Calculated properties

| Formula | System | Functional | Remark | E(-1/-2) − EV, with EV of amorphous Si₃N₄ [eV] | E(-2/-3) − EV, with EV of amorphous Si₃N₄ [eV] |
|---|---|---|---|---|---|
| interstitial N near the interface of SiO2 on Si3N4 | 3.1 Å into the amorphous Si3N4 from interface 1, bonded to 1 N + 2 Si at charge +1, bonded to 3 Si at charge -3 | HISS | one site in one model; a metastable level in HSE06; the same calculation in HSE06 missed its lab check | 4.02 | 3.78 |